{"formula": "LiPbI3", "sg": "P21/m", "xc": "DD-r2SCANH with spin-orbit coupling", "minimum direct energy gap less the fundamental gap with the dielectric-dependent hybrid DD-r²SCANH [eV]": 0.03}
{"formula": "ordered Mg0.5Hg0.25Cd0.25Se", "sg": "I-42m", "xc": "DD-r2SCANH with spin-orbit coupling", "minimum direct energy gap less the fundamental gap with the dielectric-dependent hybrid DD-r²SCANH [eV]": 0.00}
{"formula": "Li1 S2 Tb1", "sg": "R-3m", "xc": "DD-r2SCANH", "remark": "4f levels left out", "minimum direct energy gap less the fundamental gap with the dielectric-dependent hybrid DD-r²SCANH [eV]": 1.10}
{"formula": "In3 S6 Sc1", "sg": "Pm", "xc": "DD-r2SCANH with spin-orbit coupling", "minimum direct energy gap less the fundamental gap with the dielectric-dependent hybrid DD-r²SCANH [eV]": 0.04}
{"formula": "Bi9 Li1 O26 Si6", "sg": "P3", "xc": "DD-r2SCANH with spin-orbit coupling", "minimum direct energy gap less the fundamental gap with the dielectric-dependent hybrid DD-r²SCANH [eV]": 0.20}
{"formula": "Hf1 O6 Sr4", "sg": "R-3c", "xc": "DD-r2SCANH with spin-orbit coupling", "minimum direct energy gap less the fundamental gap with the dielectric-dependent hybrid DD-r²SCANH [eV]": 0.00}
{"formula": "Ge1 In2 Se1", "sg": "I-42d", "xc": "DD-r2SCANH with spin-orbit coupling", "minimum direct energy gap less the fundamental gap with the dielectric-dependent hybrid DD-r²SCANH [eV]": 0.00}
{"formula": "Li2 P1 Rb1 S4", "sg": "I-42m", "xc": "DD-r2SCANH with spin-orbit coupling", "minimum direct energy gap less the fundamental gap with the dielectric-dependent hybrid DD-r²SCANH [eV]": 0.00}
{"formula": "Ho1 K1 Se2", "sg": "R-3m", "xc": "DD-r2SCANH", "remark": "4f levels left out", "minimum direct energy gap less the fundamental gap with the dielectric-dependent hybrid DD-r²SCANH [eV]": 0.93}
{"formula": "ε-silver vanadium oxide", "xc": "DD-r2SCANH with spin-orbit coupling", "minimum direct energy gap less the fundamental gap with the dielectric-dependent hybrid DD-r²SCANH [eV]": 0.18}
{"formula": "cadmium niobate", "sg": "Fd-3m", "xc": "DD-r2SCANH with spin-orbit coupling", "minimum direct energy gap less the fundamental gap with the dielectric-dependent hybrid DD-r²SCANH [eV]": 0.41}
{"formula": "TiSn2O4", "sg": "P42/mbc", "xc": "DD-r2SCANH with spin-orbit coupling", "minimum direct energy gap less the fundamental gap with the dielectric-dependent hybrid DD-r²SCANH [eV]": 0.03}
{"formula": "Cl1 S1 Sr1", "sg": "Cmce", "xc": "DD-r2SCANH with spin-orbit coupling", "minimum direct energy gap less the fundamental gap with the dielectric-dependent hybrid DD-r²SCANH [eV]": 0.42}
{"formula": "In2 Mg2 Se5", "sg": "P-3m1", "xc": "DD-r2SCANH with spin-orbit coupling", "minimum direct energy gap less the fundamental gap with the dielectric-dependent hybrid DD-r²SCANH [eV]": 0.00}
{"formula": "wurtzite LiBr", "sg": "P63mc", "xc": "DD-r2SCANH with spin-orbit coupling", "minimum direct energy gap less the fundamental gap with the dielectric-dependent hybrid DD-r²SCANH [eV]": 0.00}
{"formula": "Bi7 O18 Ta3", "sg": "C2/m", "xc": "DD-r2SCANH with spin-orbit coupling", "minimum direct energy gap less the fundamental gap with the dielectric-dependent hybrid DD-r²SCANH [eV]": 0.05}